DFT results

| Compound | Symmetry | System | Functional | Remark | Work function [eV] |
|---|---|---|---|---|---|
| Zr$_{6}$N$_{2}$O | Pnnm, orthorhombic | (0 0 1) face, 4.9 Å thin film | HISS | - | 3.18 |
| Y-Cu-Zn compound Y$_{3}$CuZn$_{2}$ | P4/mmm, tetragonal | (1 0 1) face, 13.2 Å thin film | BEEF-vdW | - | 3.64 |
| TaNb$_{2}$O$_{6}$ (tantalum niobium oxide) | P4$_{2}$/mnm, tetragonal | (0 0 1) face, 13.1 Å thin film | HSE06 | - | 3.11 |
| Sn$_{3}$Se$_{4}$ (tin selenide) | R-3m, rhombohedral | free-standing 2D crystal, 2-layer | HSE12s | doubtful | 5.24 |
| Au-Ag compound Au$_{7}$Ag$_{5}$ | C2/m, monoclinic | (0 1 0) face, 4.3 Å thin film | r2SCAN | - | 4.98 |
| WRuGe2 | Fm-3m | (110) surface, 6.5 Å film | r2SCAN | - | 4.57 |
| Cr-Co compound CrCo$_{5}$ | Cm, monoclinic | (0 1 0) face, 4.9 Å thin film | vdW-DF2 | - | 4.88 |
| La-Y-Ga compound La$_{4}$YGa$_{5}$ | P4/mmm, tetragonal | (1 1 0) face, 10.3 Å thin film | HSE06 | - | 2.90 |